DFT results

crystal	symmetry	system	functional	γ_surf [J/m^2]
rhombohedral K2VTe3O12	R-3m	(11-23) surface	r2SCAN	0.78
Ta2Fe3Ga	P63/mmc	(0001) surface	r2SCAN	2.69
K4MnBr6	R-3c	(11-20) surface	r2SCAN	0.16
trigonal LaCrTeO6	P-31c	(10-10) surface	r2SCAN	1.29